Pb2TiSnO6 (P4/mmm) by PBEsol+U -> CBM effective mass 0.30 m_0
ordered SnGe₀.₅Si₁.₅N₄ (#6), -2% biaxial strain in the (010) plane by PBE -> CBM effective mass 0.33 m_0
Cu₂CdTiTe₄ (#121), -1% uniaxial strain along [110] by PBEsol (remark: doubtful: the gap is so narrow that the bands may be inverted) -> CBM effective mass 0.71 m_0
lithium orthotitanate (Li₄TiO₄) (#63) by GLLB-SC (remark: doubtful: the k-points may have missed a band edge, or a crossing of bands) -> CBM effective mass 4.90 m_0
PbHfO2S (P4/mmm) by PBE (remark: doubtful) -> CBM effective mass 0.19 m_0
HfSn₃O₈ (#111), at 2 GPa by PBEsol -> CBM effective mass 0.23 m_0
KTlH₄N₂ (#6) by AM05 -> CBM effective mass 0.49 m_0
GaSe, sheet by r2SCAN -> CBM effective mass 0.17 m_0
GaAl₂BN₄ (#6) by PBEsol -> CBM effective mass 0.34 m_0
sodium lanthanum sulfide (NaLaS₂) (#166) by PBEsol -> CBM effective mass 0.62 m_0
MgGe₂ZrO₅ (#156), -0.75% biaxial strain in the (0001) plane by optB88-vdW (remark: doubtful) -> CBM effective mass 0.71 m_0
ordered Ta₀.₇₅Nb₀.₂₅NO (#8), +1% biaxial strain in the (001) plane by vdW-DF-C09 -> CBM effective mass 1.25 m_0
γ-silicon nitride (#227) by PBE -> CBM effective mass 0.39 m_0; vs measured: Si3N4 (amorphous): electron mass = 0.5 m_e (film, approximate value)
InGaO₃ (#161), +1.5% uniaxial strain along [0001] by PBEsol -> CBM effective mass 0.18 m_0
Li₄YNbN₄ (#10) by PBEsol (remark: doubtful) -> CBM effective mass 0.58 m_0
AlTiTaO₆ (#102) by RPBE -> CBM effective mass 1.45 m_0
ordered Sn₀.₇₅Si₀.₂₅O₂ (#65), +2% uniaxial strain along [001] by GLLB-SC -> CBM effective mass 0.25 m_0
Na2HgO2 (I4/mmm), +2.4% biaxial strain in the (001) plane, other dimensions held by GLLB-SC -> CBM effective mass 0.77 m_0
Cd₇S₆Se (#160), -1.5% biaxial strain in the (0001) plane by rSCAN -> CBM effective mass 0.14 m_0
ordered Sn₀.₁Si₀.₄Ge₀.₅ (#44), +2% biaxial strain in the (001) plane, other dimensions held by PBEsol (remark: doubtful: the gap is so narrow that the bands may be inverted) -> CBM effective mass 0.26 m_0
InGa₃Al₂N₆ (#146), +3% biaxial strain in the (0001) plane, other dimensions held by LDA -> CBM effective mass 0.17 m_0
ScGaAs₂ (#156) by PW91 -> CBM effective mass 0.10 m_0
Cu3TaAs2I2 (Cmm2), +1.5% biaxial strain in the (010) plane by PW91 -> CBM effective mass 1.26 m_0
ordered Ga₀.₇₅Al₀.₂₅P (#156), on the lattice of Ga3AlAs4 by PBEsol+D3 -> CBM effective mass 0.10 m_0